Computed values

TaNb2C3 (P-62c)
functional: WC
remark: doubtful: it includes the strain energy of another functional's geometry
TaC–NbC mixing energy (P-62m endmembers as reference): -14.53 meV/atom

TaNb5C6 (P-6)
functional: GGA-PBEsol
remark: doubtful: the cell and its end members may not have kept one structure
TaC–NbC mixing energy (P-62m endmembers as reference): -8.479 meV/atom